DFT results

Cu₂HOI in #62; DFT-PBEsol; effective mass of electrons 0.21 m_0
lanthanum scandium oxide (LaScO₃) in #156; DFT-PBEsol; effective mass of electrons 1.02 m_0
ordered AgBr₀.₅I₀.₅ in #12, under +1.2% shear between [010] and [100]; GFN1-xTB (tight binding); effective mass of electrons 0.42 m_0
lead titanium zirconium oxide (Pb₃TiZr₂O₉) in #65, under 6 GPa pressure; DFT (r2SCAN) (remark: doubtful); effective mass of electrons 0.78 m_0